{"compound": "cyclo[C(CH₂)CHCHCHCH] on Ir(211) + 3.7 O/nm²", "system": "slab area 1.09 × 10⁻¹⁴ cm² per cell", "method": "RPBE//rev-vdW-DF2", "remark": "the same calculation in rev-vdW-DF2 missed its lab check on clean surfaces", "adsorption energy, with more negative values meaning stronger binding [eV]": -1.47, "ΔE_ads relative to the clean surface (positive = weaker adsorption) [eV]": 0.99}
{"compound": "NH3 adsorbed on Mo(321) precovered with 7.2 Cl per nm²", "system": "1.11 nm² cell", "method": "RPBE//rev-vdW-DF2", "remark": "the same calculation in rev-vdW-DF2 missed its lab check on clean surfaces", "adsorption energy, with more negative values meaning stronger binding [eV]": -0.63, "ΔE_ads relative to the clean surface (positive = weaker adsorption) [eV]": 0.13}
{"compound": "TaCl₅ on a free-standing WS₂ monolayer", "system": "intact molecule, surface coverage 0.72 nm^-2", "method": "rev-vdW-DF2//r2SCAN+rVV10", "remark": "not checked against measurements", "E_ad (negative values indicate attraction to the surface) [eV]": -0.42}
{"compound": "acetylacetone (enol) adsorbed on bare tetragonal SrTiO3(001), SrO-ended", "system": "coverage 0.83 per nm², intact", "method": "ωB97M-V//r2SCAN+rVV10", "remark": "the real surface's reconstruction is left out; at best metastable, as a reacted form is lower in r2SCAN+rVV10; a bond of the surface opens", "E_ad (negative values indicate attraction to the surface) [eV]": -2.12}